Computed values

NiCuZn in I4mm by phonons alone in r2SCAN, at 300 K => electronic mean free path ℓ at T = 300 K calculated with r²SCAN 25.0 nm